{"formula": "rock-salt zinc(II) oxide", "sg": "Fm-3m", "experiment": "ZnO (wurtzite, P63mc): band gap 3.2 eV", "xc": "rev-vdW-DF2", "calculated Eg (direct) [eV]": 2.116}